Simulation summary

| crystal | system | method | remark | energy of the crystal that it was cut from relative to the bulk monoclinic (P21/c) phase [meV per cation] |
|---|---|---|---|---|
| a free-standing (112) film of 8 cation layers cut from tetragonal (P42/nmc) HfO2 | indexed on a 3.6 × 3.6 × 5.2 Å cell, with 4 H2O taken up on each face per 36 Å² cell | one-shot HSE06 on r²SCAN+rVV10 orbitals and geometries | not checked against measurements | 155.5 |